Calculated properties

gas-phase dissociation Ru(allyl)Cl(CO)2 → RuCl(CO)2 + allyl; r2SCAN-D4//ωB97X-D3(BJ) (remark: not checked against measurements); bond dissociation energy at 0 K: 2.11 eV